compound	symmetry	case	method	n at 589 nm (HSE06, for ħω < direct E_g)	birefringence Δn at 589 nm from the HSE06 band structure (for a photon energy below the direct gap)
orthorhombic LaScO3	Pnma	wavelength: 589	HSE06 with independent particles, at 589 nm	2.05	0.034
cubic Ba₂ZnWO₆	Fm3̄m, no. 225	wavelength: 589	HSE06 with independent particles, at 589 nm	2.15	0.000